BaSc2S3 (P-3m1) | PBEsol | density of states within about 0.2 eV of the Fermi level: 0.445 states/eV per atom | shear modulus (Hill average): 47.00 GPa | Young's modulus (Hill average): 118.5 GPa | elastic constant C11: 134.9 GPa | elastic constant C12: 39.12 GPa | elastic constant C13: 65.65 GPa
SnSi3 (C2/m), Ga substituting for Sn, 12.5% Ga | PBEsol | density of states within about 0.4 eV of the Fermi level: 0.163 states/eV per atom
Fr2MgF4 (I4/mmm, No. 139), (100) surface, d_slab = 10.5 Å | HISS | calculated smallest direct gap: 6.700 eV
La4PdPt7Ag2Ga6 (I-42m) | PET-OMat-S (machine-learned potential) | bulk modulus: 104 GPa
Pd3Au2In2 (R-3m, No. 166) | optB88-vdW | density of states within about 0.4 eV of the Fermi level: 0.341 states/eV per atom
NpPd2Si2 (I4/mmm), Sb substituting for Si, 1 in 10 | PBEsol (remark: not the ground state) | density of states within about 0.4 eV of the Fermi level: 1.657 states/eV per atom | spin polarisation near the Fermi level: 63.94 % | net spin moment of the cell: 18.64 μB | largest spin moment on one atom: 3.485 μB
Sr2CoAuN (P4/mmm, No. 123), point defect Ag_Au, 1 out of 6 | SevenNet-l3i5 (machine-learned potential) | substitution energy: 0.85 eV
InAl3P2As2 (P3m1, No. 156), point defect v_As[0] (next to 3 Al and 1 In), 72-atom supercell | LDA (remark: doubtful: the moment doesn't fit the electron count, so bands are partly filled on this k-mesh) | net spin moment of the cell: 0.742 μB | largest spin moment on one atom: 0.160 μB
Sn2Si3 (Cm, No. 8), point defect As_Sn (site 1 of 4), 1 out of 12 | HSE06 (remark: doubtful: it includes the strain energy of another functional's geometry) | substitution energy: 0.59 eV
YZrP2 (R-3m, No. 166), point defect P_i[0], 28-atom supercell | HISS | density of states within about 0.4 eV of the Fermi level: 0.285 states/eV per atom
Cs2Ca2PAs (P4mm), neutral Cs vacancy (next to 2 As, 4 Ca, 4 Cs and 4 P), 48-atom cell, from the pure elements | r2SCAN | formation energy: 2.01 eV
BaAl2S4 (I422, No. 97), (100) surface, d_slab = 7.7 Å | PBEsol+D3(BJ) | ionization energy: 6.24 eV